| Formula | System | Theory | Remark | ⁷¹Ga C_Q [MHz] | Asymmetry parameter of the nuclear quadrupole interaction |
|---|---|---|---|---|---|
| amorphous indium-gallium oxide (1:5 In:Ga) | Ga atom (with a share of the trapped electrons; neighbours O at 1.85, 1.91 and 1.92 Å; nearest metal Ga at 2.42 Å; 1.53 Å from the defect) at an O vacancy (charge 0; the missing O was bonded to 3 Ga; nearest metals Ga at 1.5 Å, Ga at 1.6 Å, Ga at 2.3 Å, In at 3.5 Å and Ga at 3.7 Å) | LAK on r2SCAN geometries | such values missed their lab check; a learned potential made the glass | 25.4 | 0.68 |
| amorphous Ga-Zn oxide (Ga:Zn = 5:1) | Ga atom (bonded to 4 O at 1.84 to 2.02 Å), defect-free, quenched sample 5 | DFT-r2SCAN | such values missed their lab check; a learned potential made the glass | -30.2 | 0.42 |